gas-phase oxidative addition Ir(acac)(cod) + N2H4 → Ir(acac)(NH2)2(cod), acac: acetylacetonate, cod: 1,5-cyclooctadiene by ωB97X-D3(BJ) → N–N distance of the broken bond in the product 2.70 angstrom, Mayer bond order between the formerly bonded N atoms in the product 0.00, product Ir-N bond length, shorter new bond 2.03 angstrom, Ir-N Mayer bond order of the shorter new bond in the product 1.02, r(Ir–N) of the longer newly formed bond in the product 2.05 angstrom, Ir-N Mayer bond order of the longer new bond in the product 1.07
zinc-blende InP [F-43m], O on P's site next to a vacancy of In, charge -1, spin 1/2, about Cs symmetry, nucleus: P with 4 In at 2.56 to 2.57 Å, 4.05 Å from the atom with the most spin by DFT-HSE06 (remark: the isotropic part lacks core polarization) → A_iso(³¹P) 30.0 MHz, ³¹P dipolar HFC A_dip (A∥ = A_iso + 2A_dip) 14.4 MHz
gaseous SiOCl, name: chlorooxosilicon by G0W0@ωB97X-D3(BJ)//ωB97X-D3(BJ) (remark: not checked against measurements) → vertical ionization energy from occupied level 1 (counted from the HOMO, degenerate levels as one) 10.4 eV, vertical ionization energy from occupied level 2 (counted from the HOMO, degenerate levels as one) 11.7 eV, vertical ionization energy from occupied level 3 (counted from the HOMO, degenerate levels as one) 12.1 eV, vertical ionization energy from occupied level 4 (counted from the HOMO, degenerate levels as one) 13.3 eV, vertical ionization energy from occupied level 5 (counted from the HOMO, degenerate levels as one) 13.6 eV, vertical ionization energy from occupied level 6 (counted from the HOMO, degenerate levels as one) 13.7 eV
Si–O bond cleavage in Si(OH)2F-OH via acid hydrolysis with H3O⁺ in water, 3 further explicit waters, etchant at 1 mol/L, associative path by ωB97M-V/C-PCM//B3LYP-D4 (remark: this method missed its lab check; probably too high, as the hydronium must stay beside the bond) → ΔG‡(25 °C, largest rise from reactants or any earlier minimum) 75.2 kJ mol⁻¹, decadic logarithm of the Eyring–Polanyi rate per bond in s⁻¹ at 25 °C with etchant at 1 mol dm⁻³ -0.4
Zn_Ru substitutional defect in amorphous Ru50Ta50, mean over sites by DFT-r2SCAN (remark: not checked against measurements; a learned potential made the glass; only 2 sites gave a value) → E_f of the substitutional defect relative to bulk Zn and bulk Ru 0.15 eV
In-Zn-O in the amorphous phase (In:Zn at. ratio 5:1), O atom (bonded to 3 In; 2.68 Å from the defect) at interstitial H (charge -1; as H on metal; nearest metals In at 1.8 Å, In at 1.9 Å, In at 2.1 Å, Zn at 3.1 Å and In at 3.4 Å) by DFT-r2SCAN (remark: not checked against measurements; a learned potential made the glass; the structure isn't a minimum in HSE06; usually not the lowest form at this charge; without the cell's charged background, about 0.2 eV higher per unit of positive charge; with the core hole its sign may differ) → initial-state contribution to the O 1s binding energy shift from the average over O atoms in the defect-free film -0.12 eV, initial-state ΔBE(O 1s) vs. the same atom without the defect -0.09 eV
Ir [Fm-3m], Mn-Mn pair (Mn on Ir's site), 108-site supercell, 2.73 Å apart, on lattice sites 2.72 Å apart, sharing 4 host neighbours, antiparallel moments by DFT-r2SCAN (remark: this method missed its lab check on indium's pairs in Cu and Ag) → pair binding energy (positive when binding is favorable) -0.050 eV
bare CoSi2(111), ending in a Si-Co-Si trilayer, O atom (bonded to W, and to Si of the surface) of intact adsorbed WOCl4, coverage 0.91 per nm² by r²SCAN+rVV10 (remark: partly dissociated, with a bond stretched by over 18%; at best metastable, as a reacted form is lower) → internuclear distance of the oxygen-tungsten bond 1.82 angstrom, O–Si bond length to the surface 1.72 angstrom, Δz above the uppermost heavy atom of the adsorbate-free surface 1.6 angstrom